DFT results

Compound  Symmetry  System  Method  Result
YScB4  P6/mmm  neutral interstitial C atom (C_i), 24-atom cell  r²SCAN  maximum displacement of a host atom from its unrelaxed position 0.444 Å
Zr2Ir2FeCo  C2/m  -  r²SCAN  density ρ 12.00 g/cm3; average nearest-neighbor distance 2.618 Å; average nearest-neighbor distance around Co (CN = 6) 2.527 Å; average nearest-neighbor distance around Fe (CN = 6) 2.505 Å
Y2Pt3AuAl4  P-4m2  neutral Al vacancy (site 1 of 3), 30-atom cell, from the pure elements  PET-MAD-S 1.6 (machine-learned potential)  defect formation energy 2.57 eV
Al2B4N5As  R3  neutral N vacancy (site 2 of 3), 48-atom cell  r2SCAN+rVV10  total spin magnetic moment of the cell 1 μB; largest local spin magnetic moment μ_spin 0.118 μB